Calculated properties

With optB88-vdW//rev-vdW-DF2, we obtain for the surface reaction cyclo[CCHCHCHCHCH](a) → CHCHCHCHCHC(a) on the Ni(111) facet (remark: not checked against measurements) a reaction energy relative to isolated adsorbed species, without coadsorbate interactions of 0.17 eV. Calculations on the reaction [C6H5N]H* + Hf(NMe2)4 → [C6H5N]Hf(NMe2)3* + HNMe2 (Hf(NMe2)4 = tetrakis(dimethylamido)hafnium) at a full inhibitor layer of aniline (bound by aniline → C6H6N* + ½ H2; 4.5 per nm²), less one molecule per cell, on pristine TiN(100) (1.78 nm² cell) with optB88-vdW//r2SCAN+rVV10 (remark: not checked against measurements) yield a reaction energy from the separated reactants to the adsorbed products of 0.54 eV and an E(separated products) − E(separated reactants) of 1.19 eV. With r2SCAN+rVV10//rev-vdW-DF2, we obtain for Al(CH3CH(CH2)CH3)3Cl* + TiCl3* → Al(CH3CH(CH2)CH3)2Cl* + Ti(CH3CH(CH2)CH3)Cl3* on the Al-terminated Al3Ti(110) surface (remark: this method puts whole depositions too far uphill; may include the slab's own magnetism) a reaction energy relative to isolated adsorbed species, without coadsorbate interactions of -0.68 eV. With rev-vdW-DF2, we obtain for HCN* -> CN* + H* on PtSi(011) with Si termination, in the b < a < c setting (remark: not checked against measurements) a reaction energy relative to isolated adsorbed species, without coadsorbate interactions of -0.39 eV. With optB88-vdW//rev-vdW-DF2, we obtain for the reaction C2H4* → CH2CH* + H* on Ru(0001) (remark: not checked against measurements) a reaction energy relative to isolated adsorbed species, without coadsorbate interactions of -0.27 eV. Calculations on bond scission in SiClI* yielding SiCl* + I* on Si-terminated TiSi(210) (axes chosen so that b < c < a) with RPBE//rev-vdW-DF2 (remark: not checked against measurements) yield a reaction energy relative to isolated adsorbed species, without coadsorbate interactions of 0.14 eV. Calculations on the reaction La-O + HF → La-F + H-O of one molecule with one La-O bond in amorphous LaAlO3 (at one 2.59 Å bond picked as typical, with the attacked La bonded to 7 O, and the leaving O to 1 Al and 3 La at angles of 92°, 99° and 102° to the bond) with rev-vdW-DF2 on r2SCAN+rVV10 geometries (remark: the same calculation in r2SCAN+rVV10 missed its lab check on reaction energies; a learned potential made the glass; other bonds change too; the search is unsure in glasses with a metal; the molecule falls apart with no barrier) yield a Δ_rE relative to the infinitely separated molecule and glass, negative if exoergic of -0.44 eV. With optB88-vdW//rev-vdW-DF2, we obtain for the H2* + F* → HF* + H* step on the Al/Rh-terminated (110) facet of RhAl (remark: not checked against measurements) a reaction energy relative to isolated adsorbed species, without coadsorbate interactions of 0.69 eV. Calculations on the reaction Mo((CH3)3CN)2Cl2* + Si(CH3)3* → Mo((CH3)3CN)2Cl* + SiCl(CH3)3* on Mo(110) with RPBE//rev-vdW-DF2 (remark: this method puts whole depositions too far uphill) yield a reaction energy relative to isolated adsorbed species, without coadsorbate interactions of 0.91 eV. Calculations on the elementary step MoO2(NH)Br* → MoO2NBr* + H* on β-Mo2N(001) (Mo/N termination) with RPBE//rev-vdW-DF2 (remark: this method puts whole depositions too far uphill; the program warned about an electronic state) yield a reaction energy relative to isolated adsorbed species, without coadsorbate interactions of 0.33 eV. With r2SCAN+rVV10, we obtain for the reaction Ru(tmm)(CO)3 → Ru(tmm)(CO)2* + CO (Ru(tmm)(CO)3 = tricarbonyl(trimethylenemethane)ruthenium) at a full inhibitor layer of butylphosphonic acid (bound by BuPO3H2 + OH* → PC4H10O3* + H2O; 1.4 per nm²), less one molecule per cell, on model native oxide of W: a-WO3, 4.1 OH nm⁻² (1.46 nm² cell) (remark: not checked against measurements; one patch of a glass that a learned potential made) a reaction energy from the separated reactants to the adsorbed products of 0.56 eV and an E(separated products) − E(separated reactants) of 0.88 eV. Calculations on the reaction SiI2N(C(CH3)(NCH3))(CH3)* → Me-amd* + SiI2* on Co/Si-terminated CoSi(100) (Me-amd: N,N'-dimethylacetamidinate) with RPBE//rev-vdW-DF2 (remark: not checked against measurements) yield a reaction energy relative to isolated adsorbed species, without coadsorbate interactions of -1.17 eV. With optB88-vdW//rev-vdW-DF2, we obtain for the reaction CCHCHC* → CHCHC* + C* on Ir(111) precovered with 3.9 O per nm² (1.03 nm² cell) (remark: not checked against measurements) a reaction energy relative to isolated adsorbed species, without coadsorbate interactions of 0.86 eV. With optB88-vdW//rev-vdW-DF2, we obtain for the elementary step Co(CH2CHCH2)* + H* → Co* + CH3CHCH2* on CoSi2(111) with Si termination (remark: this method puts whole depositions too far uphill) a reaction energy relative to isolated adsorbed species, without coadsorbate interactions of 0.65 eV. With RPBE//r2SCAN+rVV10, we obtain for the reaction aniline → C6H6N* + H* (by C-H scission) on bare C54-TiSi2(001) slab (1.57 nm² cell) (remark: not checked against measurements; the slab has a lower form) a reaction energy from the separated reactants to the adsorbed products of 0.10 eV. Calculations on the reaction [CH3O3S]* + HfCp(NMe2)3 → NMe2* + [CH3O3S]Hf(C5H5)(NMe2)2* (HfCp(NMe2)3 = (cyclopentadienyl)tris(dimethylamido)hafnium) at a full inhibitor layer of methanesulfonic acid (bound by MeSO3H → CH3SO3* + ½ H2; 5.4 per nm²), less one molecule per cell, on clean (111) facet of Cu (1.48 nm² cell) with r2SCAN+rVV10 (remark: not checked against measurements; the reference layer relaxed to a lower form) yield a reaction energy from the separated reactants to the adsorbed products of -0.63 eV. With optB88-vdW//r2SCAN+rVV10, we obtain for the reaction WCl5 → WCl4* + Cl* at a full inhibitor layer of (dimethylamino)trimethylsilane (bound by SiMe3(NMe2) → SiC5H14N* + ½ H2; 2.0 per nm²), less one molecule per cell, on bare W(110) (1.48 nm² cell) (remark: not checked against measurements; other bonds change too) a reaction energy from the separated reactants to the adsorbed products of -6.67 eV. Calculations on the reaction SiF* → F* + Si* on Mo/Si-terminated tetragonal MoSi2(110) with RPBE//rev-vdW-DF2 (remark: not checked against measurements) yield a reaction energy relative to isolated adsorbed species, without coadsorbate interactions of 0.23 eV. Calculations on the etch step (*Si)SiCl3 + Cl2(g) → *SiCl + SiCl4(g) (Cl2 breaking the last Si-Si back bond; once the site has reacted with 2 Cl2) on Si0.5Ge0.5(100) 2×1 with a single Cl bonded to each dimer atom (1.22 nm² cell) with r2SCAN+rVV10 (remark: not checked against measurements; includes the strain of a crowded layer; one random arrangement of the alloy) yield an energy of reaction between the separated reactants and the separated products of -4.55 eV. Calculations on *AlBrI → *AlBr + *I on the Al/Sc-terminated Al3Sc(111) facet with optB88-vdW//rev-vdW-DF2 (remark: this method puts whole depositions too far uphill) yield a reaction energy relative to isolated adsorbed species, without coadsorbate interactions of -0.19 eV. Calculations on the elementary step Pt(CH2)* + * → Pt* + CH2* on Pt(111) with RPBE//rev-vdW-DF2 (remark: this method puts whole depositions too far uphill) yield a reaction energy relative to isolated adsorbed species, without coadsorbate interactions of 0.33 eV. With rev-vdW-DF2, we obtain for cleavage of Al(CH3)3Br* into Al(CH3)2Br* and CH3* on γ-TiAl(110) terminated by Al (remark: this method puts whole depositions too far uphill) a reaction energy relative to isolated adsorbed species, without coadsorbate interactions of -0.47 eV. With ωB97M-V//r2SCAN+rVV10, we obtain for the reaction O-H* + O-Si(OEt)3* → (O)2Si(OEt)2* + EtOH (later ligand exchange; following O-H* + Si(OEt)4 → O-Si(OEt)3* + EtOH; the grafted Si is bonded to one O of the surface) on hydroxylated α-Al2O3(0001) with 15.3 bridging OH/nm² (1.37 nm² cell) (remark: not checked against measurements) an energy change of reaction, final state = separated products of 1.11 eV, a reaction energy to separated products at the most favourable site found of 1.04 eV, a ΔE_rxn (adsorbed products, before desorption) of 0.38 eV and an energy required to desorb the gaseous product of 0.73 eV. Calculations on the reaction Si-H* + SiHCl3 → Si-SiHCl2* + HCl on Si(110), with one H on each top Si atom (1.25 nm² cell) with r2SCAN+rVV10 (remark: not checked against measurements) yield a reaction energy from the separated reactants to the adsorbed products of 0.59 eV, an E(separated products) − E(separated reactants) of 0.82 eV, a reaction energy from the separated reactants to the separated products, with the surface annealed of 0.70 eV and an energy of desorption of the volatile product of 0.23 eV.